{"formula": "HfO2(-111) (monoclinic, hydroxylated, terminal OH 2.3/nm², bridging OH 2.3/nm²)", "case": "band of the bend of OH bonded to two Hf (the 4th highest in wavenumber of 4 such; one mode per cell) at the reacting site after the step O-H* + Hf(OMe)4 → O-Hf(OMe)3* + MeOH, 1.3 nm² cell", "xc": "r2SCAN+rVV10", "remark": "not checked against measurements; the product may have lower forms", "out-of-plane IR intensity per cell [km/mol]": 66}
{"formula": "bare Ru(0001)", "case": "band of the in-plane vibration of H bonded to three Ru (the higher in wavenumber of 2 such; one mode per cell) at the reacting site before the step Me* + H* → CH4 (earlier: CH4 dissociates at a bond to H), 1.0 nm² cell", "xc": "rev-vdW-DF2", "remark": "not checked against measurements", "out-of-plane IR intensity per cell [km/mol]": 0.1}